Within r²SCAN, CsAgTe [P-6m2] is found to have a mean electron effective mass of 0.11 m_e.
rutile iridium(IV) oxide (uniaxially strained by +1% along [100]) was studied in PET-OMAD-S (machine-learned potential), where its lowest optical phonon at the zone centre (negative if imaginary) equals 162.4 cm⁻¹.
Within HSEsol, HfRuRhGa [F4̄3m] is found to have a density of states within about 0.2 eV of the Fermi level of 0.046 states/eV per atom.
tetragonal zircon bismuth vanadium tetraoxide (uniaxial strain ∥ [001]: +4.5%, transverse dimensions constant) was studied in HSE, where its computed band gap equals 3.84 eV.
NbZr2SiC4 [P3m1] was studied in r2SCAN+D3(BJ), where its density of states within about 0.2 eV of the Fermi level equals 0.373 states/eV per atom.
In2AlGa3N6 [P1] was studied in MACE-MPA-0 (machine-learned potential), where its formation energy equals -0.47 eV/atom.
Within GGA-PBEsol, SrPt₃Si₂ [P6/mmm] (constrained to the SrPt₃Ga₂ lattice) is found to have a lowest optical phonon at the zone centre (negative if imaginary) of -70.84 cm⁻¹.
Cu5PdSn2 [I4/mmm] was studied in mBEEF (remark: doubtful: it includes the strain energy of another functional's geometry), where its formation energy equals -0.11 eV/atom.
Within GGA-PBEsol, NaK₃ZrSe₄ [P4̄3m] is found to have a lowest optical phonon at the zone centre (negative if imaginary) of -66.53 cm⁻¹, a mean electronic relative permittivity of 2.789, a long-wavelength refractive index (mean over directions) of 1.670 and a birefringence (extraordinary less ordinary index) of 0.000.
When Ga2O3 (R-3c) is measured, the smallest direct gap is 5.3 eV (α (corundum)). Within HSEsol, alpha-gallium sesquioxide is found to have a computed smallest direct gap of 4.802 eV.
Within HSE, Rb₂MoO₂S₂ [C2/c] is found to have a density of 3.186 g/cm³, a mean distance to the nearest neighbour of 2.220 Å, a lattice constant a of 11.91 Å, a lattice constant b of 7.352 Å, a lattice constant c of 10.35 Å and a β of the conventional cell of 123.4 °.
Within vdW-DF3-opt1, Mg₃HfZr₂Ir₃Al₃ [Imm2] (remark: doubtful) is found to have a mean electron effective mass of 1.16 m_e.